Calculated properties

rhombohedral LaAgO$_{2}$(11$\bar{2}$0) (R$\bar{3}$m, No. 166), thickness t = 5.7 Å | HSE06@PBE | calculated VBM–CBM gap: 3.47 eV
orthorhombic ordered ZnS$_{0.6}$Se$_{0.2}$Te$_{0.2}$ (Imm2, No. 44) | DFT-LDA | m$_{e}$*: 0.12 mₑ